Computed values

We ran hybrid DFT (HSE06) on AsBa3Br3P2Sr3 [#8] (remark: doubtful: it includes the strain energy of another functional's geometry) and found that its enthalpy of mixing ΔH_mix from the R3m end members BaSrPBr and BaSrAsBr is 0.550 meV per atom.